Simulation summary

Compound  Case  Method  Remark  Result
bare NiAl(110)  ordered monolayer of the amine C8H19N (R-NH2 → RNH2*, R = octyl), 3.46 molecules per nm², 2 per cell  BEEF-vdW on rev-vdW-DF2 geometries  not checked against measurements  energy of reaction per attached molecule starting from the unfunctionalised substrate and the gas (negative if downhill) -0.96 eV; work function of the surface without the monolayer 4.91 eV
Ag-doped Ir Σ5 (310)[001] symmetric tilt grain boundary (fcc)  A = 0.94 nm² per solute  r²SCAN  not checked against measurements  free-surface segregation energy, ΔE_seg^FS, relative to substitutional solute in bulk Ir, with the solute where cleavage leaves it (negative = segregation favored) -1.61 eV
Mo(110) surface with a 1/2 ML (2×1) oxygen overlayer in threefold sites  O atom (in C4H9O; bonded to C, and to 2 Mo of the surface) of reacted Hf(OtBu)4 (split into C12H27HfO3 (on O) and C4H9O (on Mo)), at a coverage of 0.55/nm²  PBEsol ΔSCF on r2SCAN+rVV10 geometries  not checked against measurements; other products may be lower  core-level O 1s binding-energy shift (relative to O bonded to C and Hf in gaseous Hf(OtBu)4, after adding the adsorbate-free surface's work function) -0.20 eV
the reaction CH3CH(CH3)CH3* → CH3CH(CH2)CH3* + H* on Al-terminated D023-ZrAl3(110)  -  RPBE//rev-vdW-DF2  the reactant is unbound in this method, so this means little  forward activation barrier from the adsorbed reactant 1.56 eV